{"compound": "ZrSnSe3S", "space_group": "Pmn21", "method": "r2SCAN+rVV10 shifted to the HSE06 gap", "refractive index at 589 nm (along a)": 4.67, "refractive index at 589 nm (along b)": 3.66, "refractive index at 589 nm (along c)": 3.07}
{"compound": "LaFeGa3", "space_group": "Pm-3m", "method": "DFT-r2SCAN", "states at the Fermi level per eV per atom of its element (La 5d)": 0.42, "states at the Fermi level per eV per atom of its element (La 4f)": 0.066, "states at the Fermi level per eV per atom of its element (Fe 3d)": 0.62, "states at the Fermi level per eV per atom of its element (Ga 4s)": 0.012, "states at the Fermi level per eV per atom of its element (Ga 4p)": 0.15}
{"compound": "Ca5Mn8O13", "space_group": "R3m", "method": "r2SCAN+U", "electron density of states mass [m_e]": 0.37, "effective density of conduction states at 300 K [per cm³]": 5.6e+18, "distance to the next conduction band of its spin [eV]": 0.50, "distance to the conduction bottom of the other spin [eV]": 0.07, "hole mass [m_e]": 3.3, "hole density of states mass [m_e]": 2.1}
{"compound": "NH4KI2", "space_group": "I41/amd", "method": "DFT-r2SCAN", "distance to the next valence band [eV]": 0.00}
{"compound": "Mg14NiSn", "space_group": "P-6m2", "method": "DFT-r2SCAN", "interband ε2 (3 eV)": 5.3, "interband ε2 (5 eV)": 1.0}
{"compound": "Ni2Pd6Ag", "space_group": "P-6m2", "method": "DFT-r2SCAN", "field gradient Vzz (Ni) [×10²¹ V/m²]": 2.32, "field gradient's asymmetry (Ni)": 0.00, "quadrupole coupling size (Ni) [MHz]": 9.09, "highest NQR line (Ni) [MHz]": 4.55, "field gradient Vzz (Ag) [×10²¹ V/m²]": -2.10, "field gradient's asymmetry (Ag)": 0.00}
{"compound": "Pb4MnSb6S14", "space_group": "P21/c", "method": "DFT-r2SCAN", "shear modulus [GPa]": 13.3, "Young's modulus [GPa]": 34.6, "Poisson ratio": 0.30, "density [g/cm³]": 5.42, "hydrostatic bulk modulus [GPa]": 28.2, "universal anisotropy index": 0.67, "measured": "density 5.612 g/cm³ (monoclinic, calculated from X-ray cell)"}
{"compound": "Sc2MgAu", "space_group": "P4/mmm", "method": "DFT-r2SCAN", "interband ε2 (0.5 eV)": 48, "interband ε2 (0.75 eV)": 28, "interband ε2 (1 eV)": 22, "interband ε2 (1.25 eV)": 20, "interband ε2 (1.5 eV)": 19, "interband ε2 (2 eV)": 13}